{"compound": "AlN (aluminum nitride)", "system": "Hf-vacancy pair (Hf(Al)–V(N)), charge +1, spin 1/2, about Cs symmetry, nucleus: Al with 3 N at 1.88 to 1.91 Å, 3.01 Å from the atom with the most spin, mean of 2 alike", "method": "PBEsol on HSE06 geometries", "quadrupole coupling eQVzz/h of ²⁷Al [MHz]": 7.38, "net spin on the atom (in its Voronoi cell) [electrons]": 0.143}
{"compound": "bare Mo(110) surface", "system": "surface Mo atom (bonded to 10 Mo, and to 2 Cl of the adsorbate; 0.1 Å above the adsorbate-free surface's top heavy atom) beside reacted WCl6 (split into Cl2W (on Mo) and 4 × Cl (on Mo)), at a coverage of 0.89/nm²", "method": "r²SCAN on r²SCAN+rVV10 geometries", "remark": "other products may be lower", "Bader charge of Mo (ground state) [e]": 0.27, "Bader charge of Mo (with the core hole, counting its charge) [e]": -0.15}
{"compound": "amorphous In-Ga-Zn-O (In:Ga:Zn = 5:1:6)", "system": "O atom (neighbours Ga at 1.86 Å (which has 4 O), In at 2.13 Å (4 O), In at 2.19 Å (5 O); 1.49 Å from the defect) at an O vacancy (charge +2; the missing O was bonded to 2 In and 1 Ga; nearest metals Ga at 1.8 Å, In at 2.4 Å, In at 2.6 Å, Zn at 3.2 Å and In at 3.5 Å)", "method": "HSE06 ΔSCF on r²SCAN geometries", "remark": "not checked against measurements; a learned potential made the glass; without the cell's charged background, about 0.2 eV higher per unit of positive charge", "core-level O 1s binding-energy shift (relative to its element's mean in the defect-free film) [eV]": 0.65}
{"compound": "the second intermediate in the aqueous cleavage of the Si-N bond of Si(OSiH3)2(NH2)-NHSiH3 (a cluster model of silicon oxynitride) by H3PO4 with H3O⁺", "system": "3 further explicit waters, etchant at 1 mol/L, its parts already together, associative path; at this point: adduct", "method": "B3LYP-D4/C-PCM", "Si-N distance (bond to the leaving group) [Å]": 1.981}
{"compound": "ZrSi2 (zirconium silicide)", "space_group": "#63", "system": "free-standing (010) slab, 0.99 nm thick,, atomic layers: 6, termination: Si on Zr (both faces), unrelaxed first interlayer spacing: 2.14 Å, temperature: 300 K, current direction: [100]", "method": "DFT-r2SCAN", "remark": "not checked against measurements", "ballistic conductance per width (Fermi level shifted by -0.2 eV) [G₀/nm]": 11.1, "ballistic conductance per width (Fermi level shifted by -0.1 eV) [G₀/nm]": 11.3, "ballistic conductance per width (Fermi level shifted by +0.1 eV) [G₀/nm]": 10.4, "ballistic conductance per width (Fermi level shifted by +0.2 eV) [G₀/nm]": 8.82}
{"compound": "product complex of the gas-phase ligand exchange Ru(acac)2(CO)2 + Al(CH3)3 → Ru(acac)(CH3)(CO)2 + Al(acac)(CH3)2", "system": "singlet; acac: acetylacetonate", "method": "ωB97X-D3(BJ)", "Al-O distance (bond that the reaction forms) [Å]": 1.87, "Al-O Mayer bond order (bond that the reaction forms)": 1.20}
{"compound": "GaN (gallium nitride)", "system": "Be-F pair (Be(Ga)–F(N)), q = +1", "method": "DFT-r2SCAN", "remark": "such values missed their lab check, which had only other elements", "initial-state Ga 2p binding-energy shift from the perfect crystal (mean over 2 atoms 2.7 Å from the defect's centre) [eV]": 1.10, "initial-state Ga 2p binding-energy shift from the perfect crystal (one atom 2.8 Å from the defect's centre) [eV]": 1.09, "initial-state Ga 2p binding-energy shift from the perfect crystal (mean over 2 atoms 3.7 Å from the defect's centre) [eV]": 0.19, "initial-state Ga 2p binding-energy shift from the perfect crystal (mean over 2 atoms 3.9 Å from the defect's centre) [eV]": 0.22}
{"compound": "scission of the Si-N bond of SiF3-NHSiH3 (a Si3N4 model cluster) by OH⁻ in aqueous solution", "system": "associative path, 1 extra explicit water, 1 M etchant", "method": "DLPNO-CCSD(T)/CBS//B3LYP-D4 plus ωB97M-V/SMD solvation", "remark": "this method missed its lab check; with so few waters the separated reactants lie too high, so the etchant seems too reactive", "Gibbs energy of the reactant complex relative to the separated reactants (25 °C) [kJ/mol]": -28.2, "Gibbs energy of the first transition state relative to the separated reactants (Si-O forms and 2 H transfers, 25 °C) [kJ/mol]": 19.7, "Gibbs energy of the intermediate relative to the separated reactants (adduct, 25 °C) [kJ/mol]": -102.0, "Gibbs energy of the second transition state relative to the separated reactants (Si-N breaks and 2 H transfers, 25 °C) [kJ/mol]": -26.0, "Gibbs energy of the product complex relative to the separated reactants (25 °C) [kJ/mol]": -117.2}
{"compound": "amorphous In-Ga-Zn-O (In:Ga:Zn = 3:2:1)", "system": "O atom (bonded to 2 In and 1 Ga; to 2 In and 2 Ga without the defect; 2.57 Å from the defect) at interstitial H (charge -1; as a hydroxyl; nearest metals Ga at 2.4 Å, In at 2.7 Å, Ga at 2.8 Å, Ga at 3.0 Å and Ga at 3.0 Å)", "method": "HSE06 on r²SCAN geometries", "remark": "such values missed their lab check; a learned potential made the glass; metals trap two of the electrons, and in HSE06 such forms are almost never as stable as charge +1", "quadrupole coupling C_Q of ¹⁷O [MHz]": 3.32}
{"compound": "monoclinic Ga2O3", "system": "Be replacing Ga, charge 0, spin 1/2, on the Ga site with 4 O at a mean 1.84 Å, about Cs symmetry, nucleus: Ga with 4 O at 1.83 to 1.87 Å, 3.36 Å from the atom with the most spin, mean of 2 alike", "method": "r²SCAN on HSE06 geometries", "quadrupole coupling eQVzz/h of ⁶⁹Ga [MHz]": 21.5, "net spin on the atom (in its Voronoi cell) [electrons]": 0.000}
{"compound": "Si0.5Ge0.5(100)-2×1 passivated with one hydrogen atom per dimer atom", "system": "recoil ejection of SiH from the surface, collective outward-normal kick to SiH, 2 Si-Si and 1 Si-Ge surface bonds, Si 1.54 Å below the highest atom, 1.22 nm² cell, 0 K", "method": "DFT-r2SCAN", "remark": "Bader's method divides the host's own bonds unreliably", "Bader charge of the kicked Si (before the kick) [e]": 0.66, "mean Bader charge of the Ge bonded to it (before the kick) [e]": 0.09, "mean Bader charge of the Si bonded to it (before the kick) [e]": 0.22}
{"compound": "a single Ag adatom on Cu(110) under 1.5% of biaxial compression", "method": "transition-state theory on PBEsol with r²SCAN+rVV10's prefactor", "remark": "not checked against measurements; the prefactor is assumed, and may be tenfold off", "rate per path of exchange with a surface atom (25 °C) [s⁻¹]": 440000, "rate per path of exchange with a surface atom (100 °C) [s⁻¹]": 9.3e+06, "rate per path of exchange with a surface atom (250 °C) [s⁻¹]": 3e+08, "rate per path of exchange with a surface atom (400 °C) [s⁻¹]": 2.1e+09}
{"compound": "Be substituting for Ni in amorphous Ni50Zr50", "system": "averaged over the different sites", "method": "RPBE on r²SCAN geometries", "remark": "not checked against measurements; a learned potential made the glass; only 2 sites gave a value; sites were chosen for an easy hop of the host's atom", "binding energy to a neighbouring Ni vacancy (positive if they attract) [eV]": -0.05, "barrier to hop into a neighbouring Ni vacancy [eV]": 0.48}
{"compound": "4H-SiC", "space_group": "#186", "system": "Mg-C pair (Mg(Si)–C(i)), 4H polytype, charge -1, spin 1/2, on the quasi-cubic site of Si, about Cs symmetry, nucleus: Mg with 5 C at 2.05 to 2.22 Å, part of the defect, 2.22 Å from the atom with the most spin", "method": "PBEsol on HSE06 geometries", "quadrupole coupling eQVzz/h of ²⁵Mg [MHz]": 16.1, "net spin on the atom (in its Voronoi cell) [electrons]": 0.002}
{"compound": "self-trapped holes (a peroxide at charge +2) in amorphous Ga-Zn oxide (Ga:Zn = 2:1)", "system": "on atoms within a few Å of an O site at the VBM, initially bonded to Ga (1.82 Å), Zn (1.85 Å) and Zn (1.91 Å)", "method": "HSE06 (relaxed in HSE06)", "remark": "a learned potential made the glass; not checked against measurements, and a related check on crystals missed; one site in one model", "transition level below conduction band (+2/0) [eV]": 2.37, "transition level below conduction band (+2/+1) [eV]": 2.02, "transition level below conduction band (+1/0) [eV]": 2.73, "transition level above valence band (+2/0) [eV]": 0.86, "transition level above valence band (+2/+1) [eV]": 1.22, "transition level above valence band (+1/0) [eV]": 0.50}
{"compound": "amorphous Ta2O5 surface with a coverage of 4.7 OH/nm²", "system": "etch step *Ta + *OH + HBr(g) → *Ta-Br + H2O(g) (HBr turning OH into H2O), Ta site with six starting O neighbours at 1.86, 1.90, 1.93, 1.97, 2.16, 2.17 Å, cell area 1.27 nm²", "method": "r²SCAN+rVV10", "remark": "not checked against measurements; a barrierless path may exist; a better way to the gas may need less; a higher saddle may lie on the way; one patch of a glass that a learned potential made; the saddle covers only a later part of the step; the surface is metastable, as it has a lower form", "overall barrier (largest rise from any state to a later one, desorption included) [eV]": 0.54}